Computed values

Within r2SCAN+rVV10, the (110) facet of Nb₄VMn₅ (P4/mmm, no. 123) (6.3 Å film) (remark: doubtful) is found to have a total magnetic moment per atom of 0.65 μ_B/atom.
A neutral Cu interstitial defect in Ag₅Hg₄P₈Cl₅ (C2/m, no. 12) (44-atom cell, from the pure elements) was studied in HSE06 (remark: doubtful: it includes the strain energy of another functional's geometry), where its formation energy equals 1.14 eV.
Within PBEsol, the (110) facet of Nb₄Ru₅Zn (P4/mmm, no. 123) (8.9 Å film) (remark: doubtful) is found to have a near-Fermi-level density of states (DOS, window half-width ≈ 0.2 eV) of 0.649 states/eV per atom.
The neutral Al vacancy in johachidolite CaAlB₃O₇ (48-atom cell) was studied in LDA, where its calculated widest band gap in the vicinity of the Fermi level equals 4.627 eV and its calculated gap between the highest occupied and lowest unoccupied levels equals 0.000 eV.
A W atom occupying a Hf lattice site in 1T-hafnium ditelluride (1 in 9) was studied in r2SCAN, where its near-Fermi-level density of states (DOS, window half-width ≈ 0.4 eV) equals 0.348 states/eV per atom.
A Co atom occupying a Hf lattice site (4-fold site) in Hf₃Ge₂ (P4/mbm, no. 127) (1 in 18) was studied in HSE06, where its near-Fermi-level density of states (DOS, window half-width ≈ 0.4 eV) equals 0.413 states/eV per atom, its spin polarization P close to the Fermi level equals -0.46 %, its net magnetic moment of the simulation cell (spin only) equals 1.866 Bohr magnetons and its maximum atom-resolved spin moment equals 2.081 Bohr magnetons.
Within HISS, the (010) facet of La₂CuSi₂ (C2/m, no. 12) (8.4 Å film) is found to have a near-Fermi-level density of states (DOS, window half-width ≈ 0.2 eV) of 0.525 states/eV per atom.
Within PBEsol, CoRh₂Se₄ (Fd3̄m, no. 227) is found to have an average volume per atom of 18.0 Å3/atom.
Substitutional Zn in hcp iron (P6₃/mmc, no. 194) (1 in 36) was studied in PBEsol (remark: doubtful: the cells may be in different spin or electronic states, so their differences needn't come from the stated change), where its ΔE_sub equals 0.71 eV.
The (100) surface of LaNiAs2 (P4/nmm) (5.9 Å film) was studied in HSE06, where its E_vac − E_F equals 3.66 eV.
Y₅LuRu₄Ni₂ (I4/mmm, no. 139) was studied in HSE06, where its near-Fermi-level density of states (DOS, window half-width ≈ 0.4 eV) equals 0.367 states/eV per atom and its alloy formation enthalpy from the P4/mmm parent compounds Y₃Ru₂Ni and Lu₃Ru₂Ni equals 0.543 meV per atom.
Hf₃Ti₄C₇ (R3̄m, no. 166) was studied in PBEsol, where its compression modulus equals 255 GPa.